DFT results

Task: estimate the OFR2 result for Ba₃FeBi₂O₉ in P3̄m1.
Answer: magnetic moment 0.28 μB/atom

Q: What does DFT-HSE06 give for Cs2MoF5 in P4/mmm (+1.5% biaxial strain in the (001) plane, other dimensions held) (remark: not the ground state)?
A: The magnetic moment is 0.38 μB/atom.